DFT results

According to r2SCAN meta-GGA, tetragonal HfO4Si in I4_1/amd, No. 141 (+1.5% uniaxial strain along [110], other dimensions held) has a hole mass (harmonic mean over directions) of 2.420 m_e, an energy relative to the unstrained cell of 2.057 meV/atom and a uniaxial stress, positive in tension of 4.644 GPa.
According to r2SCAN meta-GGA, trigonal SSeSn6Te4 in P-3m1, No. 164 has a density of 6.154 g/cm³, a mean distance to the nearest neighbour of 3.081 Å, a lattice constant a of 4.401 Å, a lattice constant c of 21.46 Å and a mean distance from the Sn site to its 6 nearest neighbours of 3.109 Å.
At the MACE-MPA-0 (machine-learned potential) level, monoclinic CNNbTa in C2/m, No. 12 shows a volume of 11.2 Å³/atom.
At the r²SCAN+D3(BJ) level, monoclinic Nb2S7Ta2Te in Pm, No. 6 shows a density of 6.035 g/cm³, a mean distance to the nearest neighbour of 2.487 Å, a lattice constant a of 5.856 Å, a lattice constant b of 3.331 Å, a lattice constant c of 12.69 Å and a β of the conventional cell of 90.08 °.
According to DFT (PBEsol), cubic hafnium gold nitride (Hf3AuN) in Pm-3m, No. 221 has a density of states within about 0.2 eV of the Fermi level of 0.525 states/eV per atom, a shear modulus (Hill average) of 93.13 GPa, a Young's modulus (Hill average) of 240.5 GPa, an elastic constant C11 of 364.9 GPa, an elastic constant C12 of 105.5 GPa and an elastic constant C44 of 74.43 GPa.
According to r²SCAN+rVV10, CuSiO3 in Pmma (-2.4% biaxial strain in the (001) plane, other dimensions held) (remark: not the ground state) has a net magnetic moment of 0.20 μB/atom.
At the r²SCAN+rVV10 level, triclinic As10Fe4O22Pb in P-1, No. 2 (-1% biaxial strain in the (001) plane) (remark: not the ground state) shows a largest spin moment on one atom of 4.083 μB.
When unstrained Al2Ti (I41/amd) is measured, the density is 3.512 g/cm³ (X-ray density). When unstrained Al2Ti (η, HfGa2 type, I41/amd) is measured, a = 3.971 Å. According to r2SCAN meta-GGA, HfGa2-type Al2Ti (-0.75% biaxial strain in the (001) plane) has a lattice constant a of 3.920 Å, a lattice constant c of 24.25 Å, a density of 3.632 g/cm³, a mean distance to the nearest neighbour of 2.720 Å, a shortest distance from Ti to its first shell of neighbours of 2.722 Å and a longest distance from Ti to its first shell of neighbours of 3.007 Å.
According to r2SCAN meta-GGA, Y4PdCu2Zn in R-3m has a density of states within about 0.2 eV of the Fermi level of 0.553 states/eV per atom, a shear modulus (Hill average) of 36.55 GPa, a Young's modulus (Hill average) of 94.73 GPa, an elastic constant C11 of 125.5 GPa, an elastic constant C12 of 54.40 GPa and an elastic constant C13 of 52.07 GPa.
At the SevenNet-l3i5+D3(BJ) (machine-learned potential) level, cubic Ga6O12SSr4 in I-43m, No. 217 shows a formation energy of -2.25 eV/atom.
According to PET-MAD-S 1.6 (machine-learned potential), trigonal Hf-Zr-Ti-Ga compound HfZr3Ti3Ga in P3m1, No. 156 has an elastic constant C11 of 105.8 GPa, an elastic constant C12 of 114.6 GPa, an elastic constant C13 of 61.00 GPa, an elastic constant C33 of 158.2 GPa and an elastic constant C44 of 29.70 GPa.
According to DFT (PBEsol), Ag3HfF7 in R3m (remark: doubtful) has a hole mass (harmonic mean over directions) of 8.572 m_e.
At the vdW-DF2 level, monoclinic Ta-Zr-Fe compound Ta3Zr2Fe2 in C2/m, No. 12 shows a density of states within about 0.2 eV of the Fermi level of 0.902 states/eV per atom.
According to DFT-LDA, CO2 phase III (at 1 GPa) has a mean electron effective mass of 1.52 m_e.
At the LAK level, trigonal Cd3Hg3S2Te4 in P3m1, No. 156 (remark: doubtful: it includes the strain energy of another functional's geometry) shows a formation energy of -0.32 eV/atom.
At the HSE06 hybrid DFT level, monoclinic CoCs2FSSe in Cm, No. 8 (+1% uniaxial strain along [11-20]) shows a theoretical smallest direct gap of 1.998 eV, an energy relative to the unstrained cell of 0.548 meV/atom and a uniaxial stress, positive in tension of 0.755 GPa.
At the DFT (PBEsol) level, monoclinic Ir-Co-Pt-Al compound Ir2Co2PtAl5 in C2/m, No. 12 shows a lattice constant a of 13.26 Å, a lattice constant b of 4.041 Å, a lattice constant c of 5.146 Å, a density of 10.71 g/cm³, a mean distance to the nearest neighbour of 2.518 Å and a β of the conventional cell of 110.6 °.
At the HSE06 hybrid DFT level, monoclinic nickel iridium selenide (NiIr2Se4) in C2/m, No. 12 (-0.8% uniaxial strain along [001]) shows a density of states within about 0.2 eV of the Fermi level of 0.460 states/eV per atom.
At the DFT (PBEsol) level, tetragonal Mn-Al compound Mn3Al4 in I4/mmm, No. 139 shows a net magnetic moment of 0.07 μB/atom.
According to r2SCAN meta-GGA, Hf2NiSi2 in C2/m (+2.4% biaxial strain in the (001) plane, other dimensions held) has a mean distance to the nearest neighbour of 2.487 Å, a shortest distance from Ni to its first shell of neighbours of 2.299 Å and a longest distance from Ni to its first shell of neighbours of 2.409 Å.
According to DFT (PBEsol), rhombohedral As3BIn4Sb2 in R3m, No. 160 (+1% biaxial strain in the (11-20) plane) has a volume of 27.7 Å³/atom.
At the DFT (PBEsol) level, rhombohedral nickel chromium tin oxide (NiCr2SnO6) in R3, No. 146 (-1.5% biaxial strain in the (11-20) plane) shows a net magnetic moment of 0.40 μB/atom.
According to MN12-SX, monoclinic yttrium gold copper oxide (YAu2Cu3O6) in C2/m, No. 12 has a theoretical band gap of 1.56 eV.
According to r²SCAN+rVV10, Nb3VAu2 in Pm has a density of states within about 0.4 eV of the Fermi level of 0.669 states/eV per atom.